DFT results

Compound	Symmetry	Case	Functional	Result	experimental value
cubic tin dioxide	Pa-3	shear strain of +3.38% between the [110] and [001] directions	HSE12s	calculated min. direct gap 3.072 eV	unstrained SnO2 (rutile, P42/mnm): band gap 3.59 eV (direct forbidden)
Ca₂Ge₄Se₃S₃	P2/m	-	DFT-LDA	K_0 68 GPa	-